{"formula": "BaZnO₂", "sg": "#63", "case": "(010) plane strained biaxially by +1%", "xc": "HSE06", "calculated VBM–CBM gap [eV]": 3.80}
{"formula": "HfWGa", "sg": "Imma", "xc": "r2SCAN+SOC", "E_f [eV per atom]": -0.27}
{"formula": "Li₂AgSO₄F", "sg": "#111", "xc": "r²SCAN", "remark": "doubtful: the cell and its end members may not have kept one structure", "mixing energy relative to Ag₃SO₄F and Li₃SO₄F in the P4̄3m structure [meV/atom]": 50.71}
{"formula": "CsCdP", "sg": "#187", "xc": "LDA", "remark": "doubtful: the gap is so narrow that the bands may be crossed or inverted", "calculated minimum direct band gap [eV]": 0.139}
{"formula": "MgGeF₆", "sg": "#225", "xc": "RS-DDH+SOC", "calculated VBM–CBM gap [eV]": 12.16}
{"formula": "Cd₂ZnSSe₂", "sg": "#156", "xc": "r2SCAN+rVV10+SOC", "E_f [eV per atom]": -0.77}
{"formula": "Ag₂GaBSeS₃", "sg": "#1", "xc": "HSE06", "cell volume per atom [Å³/atom]": 19.6}
{"formula": "CdBe₂Zn₂Se₅", "sg": "#160", "xc": "SevenNet-l3i5 (machine-learned potential)", "lowest optical phonon frequency at Γ (imaginary shown as negative) [cm^-1]": 31.51}
{"formula": "Pb₂ZnO₃", "sg": "#71", "xc": "r²SCAN", "directional harmonic mean hole mass ⟨1/mh*⟩⁻¹ [mₑ]": 0.319}
{"formula": "Cs₂GeP₂", "sg": "#72", "case": "(100) plane strained biaxially by -3.6%", "xc": "PBEsol+D3", "energy relative to the unstrained structure [meV/atom]": 15.54, "avg. in-plane stress (+ = tension) [GPa]": -2.220}
{"formula": "Sc2ZnSnO6", "sg": "R3", "case": "-1% uniaxial strain along [0001]", "xc": "MACE-MPA-0 (machine-learned potential)", "energy relative to the unstrained structure [meV/atom]": 0.633, "uniaxial stress (tension positive) [GPa]": -1.682}
{"formula": "ZnPt2In", "sg": "Pmm2", "case": "-0.5% biaxial strain in the (010) plane", "xc": "r2SCAN+SOC", "cell volume per atom [Å³/atom]": 15.9}